Calculated properties

Mg4SiGe3N8 (P1)
functional: DFT-HSE06
remark: doubtful: it includes the strain energy of another functional's geometry
mixing enthalpy with respect to Pna21 MgGeN₂ and Pna21 MgSiN₂: 3.542 meV/atom